Calculated properties

gamma-GaSe in R3m, As substituting for Se (site 1 of 2), under -1% of biaxial strain in the (0001) plane, 1 in 14 by PET-OMat-S+D3(BJ) (machine-learned potential) -> substitution energy 1.3 eV
carbon (C) in I4₁/amd, tetragonal, substitutional O (O_C), under -1% of biaxial strain in the (001) plane, 1 in 32 by SCAN (remark: doubtful: it includes the strain energy of another functional's geometry) -> substitution energy 5.9 eV
lautite (CuAsS) in Pnma, orthorhombic, Te-on-S substitution (Te_S), 1 in 8 by DFT (PBE) -> substitution energy 0.6 eV
SiSn in R3m, Bi substituting for Sn (next to 4 Sn), 1 in 16 by DFT (PBE) (remark: doubtful: it includes the strain energy of another functional's geometry) -> substitution energy 0.6 eV
Cu3NbSe4 in P-42m, Ta substituting for Nb, under -3% of biaxial strain in the (001) plane (on the ordered crystal's own axes), 1 in 4 by DFT (r2SCAN) (remark: doubtful: it includes the strain energy of another functional's geometry) -> substitution energy 0.1 eV
Si₈C₇Ge in Pm, monoclinic, In-on-Si substitution (In_Si) (site 1 of 8), 1 in 16 by DFT-LDA (remark: doubtful: it includes the strain energy of another functional's geometry) -> substitution energy 1.2 eV
lithium nitride hydride (Li₄NH) in C2/c, monoclinic, O-on-N substitution (O_N), 1 in 4 by r2SCAN+D3(BJ) (remark: doubtful: it includes the strain energy of another functional's geometry) -> substitution energy -2.3 eV
fluorite-type titanium(II) hydride, Hf-on-Ti substitution (Hf_Ti), 1 in 16 by PET-OMat-S (machine-learned potential) -> substitution energy 0.1 eV
gamma-CuTi-type ZrAg, Pd-on-Ag substitution (Pd_Ag), 1 in 16 by r2SCAN+D3(BJ)-ATM (remark: doubtful: it includes the strain energy of another functional's geometry) -> substitution energy -1.1 eV
WVS₄ in P6̄m2, hexagonal, Sb-on-vanadium substitution (Sb_V), 1 in 4 by vdW-DF-C09 (remark: doubtful: it includes the strain energy of another functional's geometry) -> substitution energy 4.8 eV
Ti₂NbMoN₄ in P3̄m1, trigonal, W-on-Mo substitution (W_Mo), 1 in 4 by DFT (PBE) (remark: doubtful: it includes the strain energy of another functional's geometry) -> substitution energy 0.3 eV
chromium monoboride (CrB) in Cmcm, orthorhombic, P-on-B substitution (P_B), 1 in 12 by DFT (PBE) (remark: doubtful: it includes the strain energy of another functional's geometry) -> substitution energy 1.6 eV
HfZr₂N₃ in I4/mmm, tetragonal, W-on-Hf substitution (W_Hf), 1 in 5 by PET-OMat-S (machine-learned potential) -> substitution energy 3.8 eV
GeSiN₂O in P2₁, monoclinic, Ga-on-Si substitution (Ga_Si), 1 in 6 by MACE-MPA-0 (machine-learned potential) -> substitution energy 2.7 eV
Ge₆SiC in P3m1, trigonal, P-on-Ge substitution (P_Ge) (site 5 of 6), 1 in 24 by MACE-MPA-0 (machine-learned potential) -> substitution energy -0.4 eV
SbVS4 in P-6m2, Ti substituting for V, 1 in 4 by PET-OMat-S (machine-learned potential) (remark: doubtful: it includes the strain energy of another functional's geometry) -> substitution energy -1.0 eV